DFT results

- TaNbO5 [Pmn21], N substituting for O (next to 2 Ta), 10% N: RPBE net spin moment of the cell 1 μB, largest spin moment on one atom 0.899 μB
- zinc sulfide (ZnS) [P3m1, No. 156], Cl dopant on a S site (Cl$_\text{S}$) (site 8 of 8), Cl doping level: 12.5%: r2SCAN meta-GGA (remark: doubtful: the moment doesn't fit the electron count, so bands are partly filled on this k-mesh) net spin moment of the cell 0.510 μB, largest spin moment on one atom 0.156 μB
- ZB gallium arsenide, neutral missing Ga atom (v$_\text{Ga}$), 32 atoms/cell: PBE+D3(BJ) (remark: doubtful: the moment doesn't fit the electron count, so bands are partly filled on this k-mesh) net spin moment of the cell 1.666 μB, largest spin moment on one atom 0.103 μB
- Na6MnCl8 [Fm-3m], neutral Na vacancy, 30-atom cell: r2SCAN+rVV10 net spin moment of the cell 9 μB, largest spin moment on one atom 4.050 μB
- β-lithium phosphate, Sn dopant on a P site (Sn$_\text{P}$), 1 of 4 replaced: WC net spin moment of the cell 1 μB, largest spin moment on one atom 0.151 μB
- W$_{3}$MoO$_{12}$ [P4mm, No. 99], neutral missing W atom (v$_\text{W}$) (site 2 of 3), 32 atoms/cell: DFT (PBE) net spin moment of the cell 1.952 μB, largest spin moment on one atom 0.252 μB
- BIBO (bismuth triborate), Sn dopant on a B site (Sn$_\text{B}$) (3-fold site), 1 of 12 replaced: r2SCAN meta-GGA net spin moment of the cell 1 μB
- ZrO2 [P42/nmc], Ta substituting for Zr, 12.5% Ta: DFT (PBE) net spin moment of the cell 0.911 μB, largest spin moment on one atom 0.568 μB